Computed values

* Ga4AlN5 (space group I4/m): GGA-PBEsol directional harmonic mean hole mass ⟨1/mh*⟩⁻¹ 0.573 m0, G_VRH 164.0 GPa, Hill-averaged Young's modulus 400.3 GPa, elastic constant C11 416.2 GPa, elastic constant C12 125.3 GPa